Simulation summary

Calculations on a Ga dangling bond (backed by two As and one O) near the interface of Al2O3 on cation-terminated In0.5Ga0.5As(001) (0.5 Å into the In0.5Ga0.5As from interface 2, the lower cation-terminated (001) face of In0.5Ga0.5As against Al2O3, total charge 0, reaction: Ga-H + H′2 → Ga-H′ + HH′) with HISS + transition-state theory with a kT/h prefactor (remark: one path at one site in one model; the reactants have a lower arrangement; not checked against measurements) yield a log10 of the forward rate constant (s⁻¹) from the ZPE-corrected barrier at 125 °C of 9.8 and a log10 of the forward rate constant (s⁻¹) from the ZPE-corrected barrier at 400 °C of 11.3.
Calculations on a regular O atom near the interface of amorphous SiO2 on β-Ga2O3(-201) (1.3 Å into the amorphous SiO2 from interface 2, total charge +1, reaction: among the atoms of O-H, a step that breaks Ga-O, Ga-O and O-H and forms O-H) with HISS + transition-state theory with a kT/h prefactor (remark: one path at one site in one model; a more direct path may be much lower; not checked against measurements) yield a log10 of the forward rate constant (s⁻¹) from the ZPE-corrected barrier at 125 °C of 4.7 and a log10 of the forward rate constant (s⁻¹) from the ZPE-corrected barrier at 400 °C of 8.3.
Calculations on a Ge DB backed by three Ge atoms near the Ge(001)/SiO₂ interface (1.1 Å into the Ge from interface 2, total charge 0, reaction: Ge• + H2 → Ge-H + H) with HSE06 + transition-state theory with a kT/h prefactor (remark: one path at one site in one model; not checked against measurements) yield a log10 of the forward rate constant (s⁻¹) from the ZPE-corrected barrier at 125 °C of -4.8 and a log10 of the forward rate constant (s⁻¹) from the ZPE-corrected barrier at 400 °C of 2.7.
With r2SCAN + transition-state theory with a kT/h prefactor, we obtain for near-interfacial V_O in an amorphous HfO₂/In₃GaZn₂O₈ bilayer, both layers amorphous (0.5 Å into the amorphous In3GaZn2O8 from interface 2, total charge +2, reaction: H in the O vacancy + H on a nearby anion → the vacancy + H2) (remark: one path at one site in one model; not checked against measurements) a log10 of the forward rate constant (s⁻¹) from the ZPE-corrected barrier at 125 °C of -1.1 and a log10 of the forward rate constant (s⁻¹) from the ZPE-corrected barrier at 400 °C of 4.9.
With HISS + transition-state theory with a kT/h prefactor, we obtain for an O vacancy near the Al₂O₃/4H-SiC(0001) interface (0.8 Å into the amorphous Al2O3 from interface 1, the Si face, (0001), of 4H-SiC against Al2O3, total charge +1, reaction: H in the O vacancy → the vacancy + H on a nearby anion) (remark: one path at one site in one model; not checked against measurements) a log10 of the forward rate constant (s⁻¹) from the ZPE-corrected barrier at 125 °C of -22.6 and a log10 of the forward rate constant (s⁻¹) from the ZPE-corrected barrier at 400 °C of -7.9.
Calculations on intact In–O bond near the amorphous HfO₂/amorphous InGaZn₄O₇ interface (0.7 Å into the amorphous InGaZn4O7 from interface 2, total charge 0, reaction: In-O + H2 → In-H + H-O) with r2SCAN+rVV10 + transition-state theory with a kT/h prefactor (remark: one path at one site in one model; not checked against measurements) yield a log10 of the forward rate constant (s⁻¹) from the ZPE-corrected barrier at 125 °C of -5.1, a log10 of the forward rate constant (s⁻¹) from the ZPE-corrected barrier at 400 °C of 2.5, a log10(k_rev/s⁻¹) with zero-point energy correction at 125 °C of -1.7 and a log10(k_rev/s⁻¹) with zero-point energy correction at 400 °C of 4.5.
Calculations on an O vacancy near the interface of amorphous SiO2 on amorphous InGaZnO4 (0.8 Å into the amorphous InGaZnO4 from interface 1, total charge 0, reaction: among the atoms of the O vacancy + H2, a step that breaks Ga-H, In-O, In-O, In-Si and O-H and forms Ga-H, In-O, In-O and Si-H) with RPBE + transition-state theory with a kT/h prefactor (remark: one path at one site in one model; a more direct path may be much lower; not checked against measurements) yield a log10 of the forward rate constant (s⁻¹) from the ZPE-corrected barrier at 125 °C of -0.3, a log10 of the forward rate constant (s⁻¹) from the ZPE-corrected barrier at 400 °C of 5.3, a log10(k_rev/s⁻¹) with zero-point energy correction at 125 °C of -2.4 and a log10(k_rev/s⁻¹) with zero-point energy correction at 400 °C of 4.1.
With HSE06 + transition-state theory with a kT/h prefactor, we obtain for O-vacancy defect near the interface between Al₂O₃ and GaN(0001) (4.8 Å into the amorphous Al2O3 from interface 1, the Ga face, (0001), of GaN against Al2O3, total charge 0, reaction: the O vacancy + H2 → 2 H on its cations) (remark: one path at one site in one model; not checked against measurements) a log10 of the forward rate constant (s⁻¹) from the ZPE-corrected barrier at 125 °C of 0.3, a log10 of the forward rate constant (s⁻¹) from the ZPE-corrected barrier at 400 °C of 5.7, a log10(k_rev/s⁻¹) with zero-point energy correction at 125 °C of -13.5 and a log10(k_rev/s⁻¹) with zero-point energy correction at 400 °C of -2.5.
Calculations on a regular O atom near the interface of amorphous HfO2 on amorphous In2O3 (5.4 Å into the amorphous HfO2 from interface 1, total charge +1, reaction: O-H → H on another O, sought towards the channel's middle) with HISS + transition-state theory with a kT/h prefactor (remark: one path at one site in one model; not checked against measurements) yield a log10 of the forward rate constant (s⁻¹) from the ZPE-corrected barrier at 125 °C of 8.3, a log10 of the forward rate constant (s⁻¹) from the ZPE-corrected barrier at 400 °C of 10.4, a log10(k_rev/s⁻¹) with zero-point energy correction at 125 °C of 3.5 and a log10(k_rev/s⁻¹) with zero-point energy correction at 400 °C of 7.5.
With RPBE + transition-state theory with a kT/h prefactor, we obtain for a near-interface Si dangling bond with three N back-bonds at Si₃N₄ on both polar faces of GaN (1.0 Å into the amorphous Si3N4 from interface 2, the N face, (000-1), of GaN against Si3N4, total charge 0, reaction: Si• + HF → Si-F + H) (remark: one path at one site in one model; the released atom ends up bonded, not free; not checked against measurements) a log10 of the forward rate constant (s⁻¹) from the ZPE-corrected barrier at 125 °C of 9.8 and a log10 of the forward rate constant (s⁻¹) from the ZPE-corrected barrier at 400 °C of 11.3.
With HSE06 + transition-state theory with a kT/h prefactor, we obtain for intact In–O bond near the amorphous Al₂O₃/amorphous InGaZnO₄ interface (2.0 Å into the amorphous InGaZnO4 from interface 1, total charge 0, reaction: among the atoms of In-O + HF, a step that breaks In-O, In-O, In-O, In-O, Zn-O, O-Al and O-H and forms In-O, In-O, In-F, In-O, O-Al, O-Al and O-H) (remark: one path at one site in one model; a more direct path may be much lower; may include a change elsewhere in the stack; not checked against measurements) a log10 of the forward rate constant (s⁻¹) from the ZPE-corrected barrier at 125 °C of 3.4, a log10 of the forward rate constant (s⁻¹) from the ZPE-corrected barrier at 400 °C of 7.5, a log10(k_rev/s⁻¹) with zero-point energy correction at 125 °C of -4.1 and a log10(k_rev/s⁻¹) with zero-point energy correction at 400 °C of 3.1.
With HISS + transition-state theory with a kT/h prefactor, we obtain for a Si dangling bond (backed by three Si, a model of the Pb1 centre) near the interface of SiO₂ on a Si(001) substrate (0.6 Å into the Si from interface 2, total charge 0, reaction: Si• + H2 → Si-H + H) (remark: one path at one site in one model; the same calculation in HSE06 missed its lab check) a log10 of the forward rate constant (s⁻¹) from the ZPE-corrected barrier at 125 °C of 1.7 and a log10 of the forward rate constant (s⁻¹) from the ZPE-corrected barrier at 400 °C of 6.5.